Simulation summary

RuPb2SbO6 (P4/mmm), at 4 GPa
functional: DFT (r2SCAN)
calculated band gap: 0.00 eV

KYOS (Pmm2)
functional: DFT-PBE
formation energy: -2.09 eV per atom